GGA-PBEsol gives CrFeAs [P4/nmm] (remark: doubtful) a minimum optical phonon frequency ω<sub>min</sub> at the Γ point (imaginary modes negative) of 151.0 cm^-1.
GGA-PBE gives RhCoAl2 [P4/mmm] an incompressibility of 186 GPa.
GGA-PBEsol predicts that the (111) face of alpha-elemental iron (4.8 Å thick layer) has a magnetic moment per atom of 2.67 μB per atom.
PBE+D3(BJ) predicts that an In-for-Ge substitution (In<sub>Ge</sub>) in GeSi<sub>3</sub>C<sub>3</sub>Sn [P3m1] (site fraction 1/4) (remark: doubtful: it includes the strain energy of another functional's geometry) has a substitution energy E<sub>sub</sub> of 0.16 eV.
r²SCAN gives the (001) face of Hf<sub>2</sub>ZrC<sub>3</sub> [Immm] (14.6 Å thick layer) (remark: doubtful: it includes the strain energy of another functional's geometry) a surface energy σ of 3.92 J/m^2.
AM05 gives the (100) face of GaAl<sub>2</sub>P<sub>2</sub>N [Imm2] (5.4 Å thick layer) a CBM depth below vacuum of 4.74 eV.
rVV10 gives the (100) face of Ti<sub>2</sub>SeS [Imm2] (9.9 Å thick layer) a WF of 3.91 eV.
r2SCAN+D3(BJ) gives a sheet of Hf2ZrNb2S10 [Cm] (2 layers) (remark: doubtful) an electronic density of states near the Fermi level (within about 0.2 eV) of 0.343 states/eV per atom.
PBE+D3(BJ) predicts that the (010) face of cadmium monoantimonide (CdSb) [Pbca] (12.2 Å thick layer) (remark: doubtful: it includes the strain energy of another functional's geometry) has a surface energy σ of 0.60 J/m^2.
GGA-PBE predicts that GaAl<sub>5</sub>P<sub>6</sub> [Cm] has a cell length a of 14.43 angstrom, a lattice parameter b of 3.889 angstrom and a c-axis lattice parameter of 9.271 angstrom.
GGA-PBE gives GeCSi<sub>6</sub> [Cm] a density of 2.895 g/cm³, an average nearest-neighbor distance of 2.155 angstrom, a cell length a of 12.29 angstrom, a lattice parameter b of 3.722 angstrom, a c-axis lattice parameter of 6.449 angstrom and a β (conventional cell) of 100.0 °.
LDA+SOC predicts that TaMoS<sub>4</sub> [P-6m2] (-1% biaxial strain in the (0001) plane) (remark: doubtful) has an electronic density of states near the Fermi level (within about 0.4 eV) of 0.327 states/eV per atom.
GGA-PBEsol gives the (100) surface of HfWO4 [P21] (9.8 Å film) an ionization potential of 4.59 eV.
GGA-PBEsol predicts that the (11-20) face of scandium orthoaluminate (ScAlO<sub>3</sub>) [R3c] (5.1 Å thick layer) has a computed band gap E<sub>g</sub> of 3.66 eV.
PBE+D3(BJ) predicts that MoSeTe [R3m] has an incompressibility of 54 GPa.
GGA-PBEsol gives Pb substituting for Ga in full-Heusler Co2ZrGa [Fm-3m] (1 in 8) an electronic density of states near the Fermi level (within about 0.4 eV) of 0.591 states/eV per atom, a DOS spin polarization near E<sub>F</sub> of 29.77 %, a total spin magnetic moment of the cell of 8.929 μ_B and a highest spin moment of any atom of 0.695 μ_B.